* triclinic Y6CoI10 [P-1]: DFT-HSE06 computed E_gap (HOMO-LUMO) 0.756 eV, maximum spin magnetic moment on a single atom 1.334 μB
* cubic WSTe [F-43m], As_S center, 1 out of 16: DFT-r2SCAN (remark: doubtful: the cells may differ in a second way, such as a distortion that only some of them made, so their differences needn't come from the stated change) substitution energy E_sub 1.19 eV